First-principles data

r2SCAN+rVV10 run on CaCdC₂O₆ in R3̄ finished: CBM effective mass = 0.81 mₑ
r2SCAN+D4 run on Bi₃SbS₂Te₄ in Cm finished: CBM effective mass = 0.14 mₑ
GGA-PBEsol run on NaBaSrO₆Cl in F4̄3m finished: CBM effective mass = 0.52 mₑ
LDA run on SnGe7Se5TeS2 in Pm finished: CBM effective mass = 0.23 mₑ
WC run on Sn₂GeSi₉ in Cm (remark: doubtful: the gap is so narrow that the bands may be inverted) finished: CBM effective mass = 0.28 mₑ
GGA-PBE run on CsRb3Ga4S8 in C2 finished: CBM effective mass = 0.33 mₑ
GGA-PBEsol run on ordered In₀.₂₅Al₀.₇₅As₀.₇₅Sb₀.₂₅ in Cm finished: CBM effective mass = 0.09 mₑ
GGA-PBEsol run on ordered Sc₀.₅In₀.₅N in P4/mmm finished: CBM effective mass = 0.12 mₑ